transition-state theory on optB88-vdW//r²SCAN+rVV10 (no better than guessing on published processes) gives the initial uptake of MoCl5 after the inhibitor ethanol (100 Pa; a layer with a one-molecule gap in each cell wherever it stays) on bare TiN(100) against amorphous SiO2 terminated by 4.1 OH per nm² (precursor partial pressure 10 Pa) (remark: r2SCAN+rVV10 missed its lab check on sticking probabilities; first steps on ideal surfaces, not a film's selectivity; one patch of a glass that a learned potential made; the slab has a lower form; this approach missed its lab check on selectivity; uptake on TiN(100) is rough) a log10 of the uptake rate on TiN(100) over that on SiO2 (250 °C) of 0.0.